Calculated properties

AuNiNb₆ [Pm3̄], Co substitutional on Ni, site fraction 1/4 | AM05 (remark: doubtful: it includes the strain energy of another functional's geometry) | substitution energy 0.02 eV